Calculated properties

Calculations on an O atom (bonded to 2 In and 1 Ga; 3.28 Å from the defect) at an O vacancy (charge 0; the missing O was bonded to 1 In and 2 Ga; nearest metals Ga at 1.3 Å, Ga at 1.8 Å, In at 2.4 Å, Ga at 3.3 Å and Ga at 3.6 Å) in a-In-Ga-O (cation ratio In:Ga = 1:5) with LAK on r²SCAN geometries (remark: such values missed their lab check; a learned potential made the glass) yield a ¹⁷O quadrupolar coupling constant C_Q of 4.11 MHz.

Calculations on He at a vacancy trap on the Si sublattice of TiSi2 (#63) (most stable Si vacancy site, He with 6 Ti and 6 Si neighbors) with r²SCAN (remark: rough, from a coarse k-mesh) yield a relaxation volume of 0.8 Å3.

Calculations on zinc blende AlN co-doped with 2.08% Li and 4.17% Si on the cation sites (σ = 0, single SQS configuration, Al45Si2LiN48) with PBEsol (remark: not checked against measurements) yield a cell parameter a of 4.371 Å.

With r²SCAN, we obtain for an O atom (bonded to 3 In and 1 Zn; 2.75 Å from the defect) at an O vacancy holding one H (charge +1; as H on metal; the missing O was bonded to 3 In and 1 Zn; nearest metals In at 2.1 Å, Zn at 2.4 Å, In at 2.6 Å, In at 2.7 Å and In at 3.0 Å) in a-In-Zn-O (cation ratio In:Zn = 2:1) (remark: such values missed their lab check; a learned potential made the glass; includes a lasting rearrangement of the glass) a ¹⁷O quadrupolar coupling constant C_Q of 0.57 MHz and a quadrupole asymmetry parameter η of 0.88.

Calculations on a pair made of a silicon-on-carbon antisite defect and an oxygen interstitial (Si_C–O_i) in 4H-SiC (#186) (4H polytype, charge -1, spin 1/2, on the hexagonal site of C, about Cs symmetry, nucleus: C with 4 Si at 1.86 to 1.89 Å, 3.28 Å from the atom with the most spin) with HSE06 (remark: this charge is never the stable one) yield a ¹³C isotropic hyperfine parameter a_iso of 29.6 MHz, a dipolar ¹³C hyperfine coupling constant T (A∥ = a_iso + 2T) of 4.69 MHz, a Voronoi spin population of the atom of 0.048 electrons, a s-orbital spin population in the atom's PAW sphere of 0.005 electrons and a p-orbital spin population in the atom's PAW sphere of 0.024 electrons.

Calculations on As substituting for Se in free-standing monolayer 1T-HfSe2 with HSE06 (remark: a shallow level, mostly set by the cell's size; depends on the cell's size; one charge is never the lowest in HSE06 (negative U); such values missed their lab check) yield an acceptor ionization energy (0/−) of 0.27 eV, a trap depth Ec − Et (0/−) of 1.09 eV and an absolute (0/-1) transition level (vacuum level = 0) of -5.87 eV.

With DD-PBE0 on HSE06 geometries, we obtain for a pair made of gallium-site scandium and interstitial nitrogen (Sc_Ga–N_i) in wurtzite GaN (charge +1, spin 1, about Cs symmetry, nucleus: N with 4 Ga at 1.90 to 1.96 Å, 2.82 Å from the atom with the most spin, mean of 2 alike) a ¹⁴N isotropic hyperfine coupling constant of 3.55 MHz, a ¹⁴N dipolar HFCC A_dip (A∥ = A_iso + 2A_dip) of 0.91 MHz and a Voronoi spin population of the atom of 0.031 electrons.

Calculations on silicon-site cadmium (CdSi) in β-Si3N4 (#176) (charge -1, spin 1/2, about Cs symmetry, nucleus: Cd with 4 N at 2.04 to 2.14 Å, part of the defect, 2.14 Å from the atom with the most spin) with HSE06 yield a Voronoi spin population of the atom of 0.006 electrons, a s-orbital spin population in the atom's PAW sphere of -0.003 electrons, a p-orbital spin population in the atom's PAW sphere of -0.006 electrons, a d-orbital spin population in the atom's PAW sphere of 0.012 electrons and a f-orbital spin population in the atom's PAW sphere of 0.001 electrons.

With r²SCAN ΔSCF on r²SCAN+rVV10 geometries, we obtain for a surface O atom (bonded to H and Si, and to Mo of the adsorbate; donating an H bond to O; 3.0 Å below the adsorbate-free surface's top heavy atom) beside intact adsorbed MoF6 on amorphous SiO2 with 2.1 OSiMe3 and 2.1 OH per nm² (coverage 0.69 per nm²) (remark: its lab check passed, but had no case like this; one small patch, and a learned potential made the glass; the surface is metastable, as it has a lower form; at best metastable, as a reacted form is lower) a binding energy Eb of the oxygen 1s level with respect to the vacuum level of the surface without adsorbates (calibrated to one measured line) of 538.45 eV, an EB(O 1s) − EB(substrate O 1s) of 0.87 eV, an initial-state component of the O 1s binding energy shift with respect to the substrate line of 0.96 eV and a final-state contribution to the O 1s core-level shift relative to the substrate peak of -0.09 eV.

With DD-r²SCAN, we obtain for a pair made of a substitutional sulfur dopant and a fluorine interstitial (S_Ge–F_i) in alpha-Ge (M_tot = 1 μ_B at q = 0, M_tot = 0 μ_B at q = -1) (remark: one charge is never the lowest (negative U); it has rearranged away from the named sites; one vibration describes it poorly; from an extrapolated curve; such values missed their lab check) a HR factor, q = -1, starting at the q = 0 geometry of 23.

Calculations on adsorbed SiH4 on CoSi(100) (mixed Co/Si termination, PF3 precoverage 4.3 nm⁻²) (A = 1.17 nm²) with rev-vdW-DF2 (remark: this method missed its lab check on clean surfaces; it may split as it lands) yield an E_ads − E_ads(clean surface), positive if weaker of 0.05 eV.

Calculations on ZrO2(101) surface (#137) (tetragonal structure, 17.8 Å slab, relaxed in the 1×1 cell, cut between atomic planes 1.17 Å apart, with O outermost on both sides, for the Zr atom 0.95 Å below the outermost atom) with r²SCAN yield an outward displacement from the ideal bulk position of -0.12 Å, a lateral displacement relative to the bulk-terminated position of 0.01 Å, a Bader effective charge Q of 2.68 e and a closest Zr-O contact of 2.04 Å.

With HSE06, we obtain for a pair made of a substitutional aluminum dopant and a substitutional tellurium dopant (AlSi–TeSi) in diamond cubic Si (#227) (charge 0, spin 1/2, about C3v symmetry, nucleus: Si with 3 Si at 2.34 Å and 1 Te at 2.62 Å, with the most spin, mean of 3 alike) (remark: the cell is far too small for this state) a Voronoi spin population of the atom of 0.084 electrons, a s-orbital spin population in the atom's PAW sphere of 0.002 electrons, a p-orbital spin population in the atom's PAW sphere of 0.026 electrons and a d-orbital spin population in the atom's PAW sphere of 0.001 electrons.

Calculations on an O atom (neighbours In at 2.09 Å (which has 6 O), In at 2.12 Å (6 O), In at 2.32 Å (6 O), In at 2.33 Å (5 O)) in amorphous mixed oxide of indium, gallium and zinc in the atomic proportions 3:2:1 (quenched sample no. 8, free of defects, convolved with a 1 eV broadening function, energies calibrated on the observed peak of ZnO) with r²SCAN with half a core hole (remark: such values missed their lab check; a learned potential made the glass) yield an oxygen K-edge XAS onset (0.25 Mb cross-section threshold) of 531.23 eV, an O K-edge absorption centroid position in the 528–548 eV window of 538.31 eV, an energy of the 1st of 3 peaks in the oxygen K-edge X-ray absorption spectrum of 533.3 eV, an energy position of oxygen K-edge XANES peak 2 of 3 of 538.4 eV and an oxygen K-edge NEXAFS peak position (3rd peak out of 3) of 543.8 eV.

Calculations on the reaction O-Si(OEt)3* + H2O → O-Si(OH)(OEt)2* + EtOH (co-reactant's ligand exchange; following O-H* + Si(OEt)4 → O-Si(OEt)3* + EtOH; the grafted Si is bonded to two O of the surface) on hydroxylated monoclinic HfO2(-111) with 2.3×10¹⁴ cm⁻² terminal and 2.3×10¹⁴ cm⁻² bridging OH groups (surface supercell of 1.31 nm²) with RPBE//r²SCAN+rVV10 (remark: r2SCAN+rVV10 missed its lab check on barriers; a higher saddle may lie on the way; the barrier may be largely the molecule's release from another site) yield a barrier height referenced to the adsorbed state of 1.51 eV and an ETS relative to separated reactants of 0.89 eV.

With r²SCAN, we obtain for vacancy-assisted tin migration in TaN (#189) (substitutional on the Ta site, paired with V_Ta) (remark: not checked against measurements; may not be converged with the cell's size) a binding energy of the solute–vacancy pair (positive values mean binding) of -0.12 eV.